compound, space group, case, theory, result
HfZrAl, Amm2, 1 + 1 superlattice, hybrid DFT (HSE06), DOS within ~0.4 eV of EF 0.603 states/eV per atom
CuSrP, P-6m2, -, DFT-PBEsol, DOS within ~0.4 eV of EF 0.267 states/eV per atom; isotropic shear modulus μ (Hill approximation) 48.94 GPa; aggregate Young's modulus Y (VRH) 120.5 GPa; C11 165.6 GPa; C12 48.65 GPa; C13 34.52 GPa